DFT results

PBEsol+U+V predicts that Ba2CuIrO6 (space group I4/m, no. 87) (element: Ir) has a mean U_LR of 4.70 eV, a mean extended Hubbard parameter V for metal–ligand pairs (linear response) of 1.28 eV and a d character of the VBM (PBEsol+U+V) of 16 %.
PBEsol+U+V predicts that Li2Mn3Si2O8 (space group P1, no. 1) (element: Mn) has a mean U_LR of 6.56 eV, a mean extended Hubbard parameter V for metal–ligand pairs (linear response) of 1.05 eV and a d character of the VBM (PBEsol+U+V) of 23 %.
PBEsol+U+V predicts that spinel CoFe2O4 (space group Fd-3m, no. 227) (element: Fe) has a mean U_LR of 5.72 eV, a mean extended Hubbard parameter V for metal–ligand pairs (linear response) of 0.86 eV and a d character of the VBM (PBEsol+U+V) of 20 %.
PBEsol+U+V gives BaYCuFeO5 (space group P4mm, no. 99) (element: Fe) a mean U_LR of 6.24 eV, a mean extended Hubbard parameter V for metal–ligand pairs (linear response) of 1.30 eV and a d character of the VBM (PBEsol+U+V) of 13 %.
PBEsol+U+V predicts that Ga2VO4 (space group Imma, no. 74) (element: V) has a mean U_LR of 6.34 eV, a mean extended Hubbard parameter V for metal–ligand pairs (linear response) of 0.83 eV and a d character of the VBM (PBEsol+U+V) of 75 %.